Simulation summary

Task: estimate the DFT-r2SCAN result for nitrogen-vacancy-assisted migration of nitrogen-site antimony in tetragonal TaTiN$_{2}$ in I4$_{1}$/amd, No. 141 (an ordered alloy) (remark: not checked against measurements).
Answer: solute–vacancy binding energy (positive = attractive) 0.44 eV

Q: What does DD-r²SCAN give for In on Ga's site next to interstitial N in wurtzite GaN in P63mc (net spin 1 μB at charge 0 and 0 μB at charge -1) (remark: the pair isn't bound at some charges; such values missed their lab check)?
A: The vertical excitation energy from the defect level to the CBM, initial charge state -1 is 1.71 eV and the classical (Franck-Condon) emission energy for radiative hole capture at charge -1 is 1.98 eV.

Q: What does r²SCAN+rVV10 give for one B atom on free-standing monolayer h-BN with a four-atom hole (one B and its three neighbours) (remark: r2SCAN+rVV10 missed the one such barrier measured; bonds of the sheet break open; only between two bound sites, not for getting free; leaving the opening costs more; changing places with one of the sheet's atoms may be far easier)?
A: The through-sheet diffusion barrier measured from the landing position is 0.34 eV.

Task: estimate the harmonic transition-state theory on r²SCAN+rVV10//rev-vdW-DF2 result for the reaction of adsorbed Rh(CH$_{2}$CHCH$_{2}$)$_{3}$ with adsorbed O to give adsorbed Rh(CH$_{2}$CHCH$_{2}$)$_{2}$ and adsorbed CH$_{2}$CHCH$_{2}$O on Rh(111) pre-covered with 10.2 O atoms per nm² (1.57 nm² cell) (remark: the same calculation in rev-vdW-DF2 missed its lab check on clean surfaces' barriers; an adsorbed state may be short-lived; only an estimate, as no saddle converged; the slab's lower magnetic state isn't used; may be too fast, as any rise to the separated fragments isn't counted).
Answer: log10 of the forward rate constant in s⁻¹ at 200 °C, per site at unit coverages 0.2 and log10 of the forward rate constant in s⁻¹ at 300 °C, per site at unit coverages 2.6

Task: estimate the transition-state theory on RPBE with PBEsol's prefactor result for a single Mn adatom at a square-microfacet (A-type) step on the Pd(111) surface (remark: the same calculation in r2SCAN+rVV10 missed its lab check on barriers; the slab's magnetism may be an artefact).
Answer: hop frequency per pathway along the bottom of the step at 25 °C 1.4e+06 s⁻¹, hop frequency per pathway along the bottom of the step at 100 °C 2.9e+07 s⁻¹, hop frequency per pathway along the bottom of the step at 250 °C 8.6e+08 s⁻¹ and hop frequency per pathway along the bottom of the step at 400 °C 5.7e+09 s⁻¹

Q: What does RPBE on r²SCAN geometries give for vanadium incorporated on the copper sublattice in tetragonal Al$_{2}$Cu in I4/mcm, No. 140 (rich limits set by the pure elements or spontaneous vacancies, ignoring other compounds) (remark: not checked against measurements)?
A: The defect formation energy of dissolved V, Cu-rich chemical potentials, bulk V reference is 1.05 eV and the defect formation energy of dissolved V, Al-rich chemical potentials, bulk V reference is 0.60 eV.

Q: What does DFT-HSE06 give for a pair made of lithium incorporated on the zinc sublattice and lithium incorporated on the zinc sublattice in wurtzite ZnO (in its lowest form at each charge) (remark: not checked against measurements)?
A: The lowest principal elastic dipole moment at charge 0 (positive sign: defect expands the lattice) is -1.1 eV, the intermediate principal elastic dipole component, charge 0 (sign convention: positive = expansive) is 2.2 eV and the largest eigenvalue of the defect force-dipole tensor at charge 0 (positive when the defect expands the lattice) is 5.7 eV.

Task: estimate the PBEsol on HSE06 geometries result for a pair made of calcium incorporated on the hafnium sublattice and sulfur incorporated on the oxygen sublattice in monoclinic HfO$_{2}$ in P2$_{1}$/c, No. 14 (charge +1, spin 1/2, on the O site with 3 Hf at a mean 2.08 Å, about C1 symmetry, nucleus: O with 1 S at 2.09 Å and 3 Hf at 2.15 to 2.20 Å, 2.09 Å from the atom with the most spin) (remark: this charge is never the stable one).
Answer: a$_{iso}$(¹⁷O) -40.6 MHz, ¹⁷O dipolar hyperfine coupling T (A∥ = a$_{iso}$ + 2T) -33.1 MHz, ¹⁷O quadrupolar coupling constant C$_{Q}$ -3.96 MHz and local spin population from Voronoi analysis 0.209 electrons

Q: What does PW6B95-D3(BJ)//ωB97X-D3(BJ) give for the vapor-phase ligand metathesis of W(CH$_{3}$)$_{6}$ with Zn(C$_{2}$H$_{5}$)$_{2}$ giving W(C$_{2}$H$_{5}$)(CH$_{3}$)$_{5}$ and Zn(C$_{2}$H$_{5}$)(CH$_{3}$) (remark: not checked against measurements)?
A: The enthalpy change from reactants to products at 298 K is -21.3 kJ/mol.

Q: What does DFT-HSE06 give for Li on Mg's site in MgO in Fm-3m (charge 0, spin 1/2, about C4v symmetry, nucleus: Mg with 6 O at 2.06 to 2.14 Å, 2.14 Å from the atom with the most spin, mean of 4 alike) (remark: HSE06, which gave the structure, may spread the hole too far; the isotropic part lacks core polarization)?
A: The isotropic HFCC of magnesium-25 is 2.21 MHz and the axial component b of the ²⁵Mg hyperfine tensor (A$_{∥}$ = A$_{iso}$ + 2b) is -0.19 MHz.

Q: What does r²SCAN+rVV10 on rev-vdW-DF2 geometries give for an ordered monolayer of the carboxylic acid C5H10O2 (R-COOH → RCOO* + H*, R = butyl, H* on a surface anion) on rutile GeO$_{2}$, clean (110) surface (2.8 molecules per nm², 1 per cell) (remark: not checked against measurements; sensitive to the slab's thickness)?
A: The average reaction energy per adsorbate (uncoated surface and gas as reference, negative = favourable) is -2.76 eV.

Q: What does HSE06 at r²SCAN's lattice give for phosphorus incorporated on the aluminum sublattice in α-Al$_{2}$O$_{3}$ (charge -1, C3 symmetry, atom: the defect's P, with 3 O as neighbours)?
A: The largest wavenumber from the one-atom partial Hessian (rest of the lattice frozen) is 332 cm-1.